Diffusion of interstitial H in tantalum in Im-3m (at the highest saddle for diffusion in three dimensions, H next to 5 Ta) was studied in r²SCAN (remark: rough, from a coarse k-mesh), where its relaxation volume ΔV_rel equals 2.7 Å3.